First-principles data

- RbCN [Pmmn, no. 59], same cell size and shape as KCN: LDA (remark: without LO-TO splitting) highest Γ-point phonon frequency 2144 cm^-1
- TaNbAsP [Imm2, no. 44]: PBEsol (remark: without LO-TO splitting) highest Γ-point phonon frequency 382 cm^-1